Calculated properties

Task: estimate the Boltzmann transport at a constant relaxation time (r²SCAN's bands fitted to HSE06's, with spin-orbit coupling) result for PdSeS in No. 19 (temperature: 600, bands: hse06, doping: 19).
Answer: Seebeck coefficient with 10¹⁹ holes per cm³ at 600 K from the bands alone 391 μV/K, conductivity mass with 10¹⁹ holes per cm³ at 600 K 0.68 mₑ, complexity factor with 10¹⁹ holes per cm³ at 600 K 1.9, peak power factor with holes at 600 K for 10 fs 17.6 μW/(cm K²), peak power factor with holes at 600 K for 10 fs along the best axis 36.5 μW/(cm K²) and ratio of the best axis's peak power factor with holes at 600 K to the worst axis's at that doping 5.0

Task: estimate the Boltzmann transport at a constant relaxation time (r²SCAN's bands fitted to HSE06's, with spin-orbit coupling) result for K2Ni3Se4 in No. 70 (temperature: 600, bands: hse06, doping: 19).
Answer: Seebeck coefficient with 10¹⁹ holes per cm³ at 600 K from the bands alone 473 μV/K, conductivity mass with 10¹⁹ holes per cm³ at 600 K 0.92 mₑ, complexity factor with 10¹⁹ holes per cm³ at 600 K 3.1, peak power factor with holes at 600 K for 10 fs 30.7 μW/(cm K²), peak power factor with holes at 600 K for 10 fs along the best axis 46.8 μW/(cm K²) and ratio of the best axis's peak power factor with holes at 600 K to the worst axis's at that doping 318.8